DFT results

- cubic In2O3, substitutional Hf on the In site adjacent to an interstitial F atom, charge +1, spin 1/2, on the In site with 6 O at a mean 2.19 Å, about C1 symmetry, nucleus: In with 6 O at 2.09 to 2.23 Å, 2.13 Å from the atom with the most spin: PBEsol on HSE06 geometries (remark: a lower, rearranged state exists; the isotropic part lacks core polarization) indium-115 isotropic HFC constant -88.9 MHz, b(¹¹⁵In) (A∥ = a + 2b) -1.97 MHz
- zinc-blende InP [F-43m], N on P's site next to a vacancy of P, charge 0, spin 1/2, about C1 symmetry, nucleus: In with 4 P at 2.56 to 2.57 Å, 4.27 Å from the atom with the most spin: PBEsol on HSE06 geometries (remark: this charge is never the stable one; the isotropic part lacks core polarization) indium-115 isotropic HFC constant 107 MHz, b(¹¹⁵In) (A∥ = a + 2b) 4.35 MHz
- beta-Ga2O3 [C2/m], In on Ga's site next to S on O's site, charge +1, spin 1/2, on the O site with 3 Ga at a mean 1.91 Å and the Ga site with 6 O at a mean 2.00 Å, about C1 symmetry, nucleus: In with 5 O at 2.06 to 2.18 Å and 1 S at 2.53 Å, part of the defect, 2.53 Å from the atom with the most spin: PBEsol on HSE06 geometries (remark: this charge is never the stable one; the isotropic part lacks core polarization) indium-115 isotropic HFC constant 85.5 MHz, b(¹¹⁵In) (A∥ = a + 2b) 20.9 MHz